With rev-vdW-DF2, we obtain for the reaction SiHBr* → SiH* + Br* on Si-terminated Mo5Si3(110) (remark: this method missed its lab check) an intrinsic activation energy of the surface step, from the adsorbed reactant of 0.52 eV.

With r²SCAN+rVV10//rev-vdW-DF2, we obtain for the reaction Mo(CH2CHCH2)Cp(CO)2* → Mo(CH2CHCH2)(CO)2* + (Cp)* on Mo(110) precovered with 4.6 O per nm² (1.75 nm² cell) (remark: the same calculation in rev-vdW-DF2 missed its lab check on clean surfaces' barriers; the barrier may be too high, as the path starts above the reactants' lowest state; DFT didn't follow the whole path) an intrinsic activation energy of the surface step, from the adsorbed reactant of 2.40 eV.